Calculated properties

According to SevenNet-l3i5 (machine-learned potential), 10H-SiC (space group P3m1) (biaxially strained by +3.6% in the (0001) plane) has an E_strained − E_unstrained of 40.36 meV/atom and an average in-plane stress (tensile positive) of 16.40 GPa.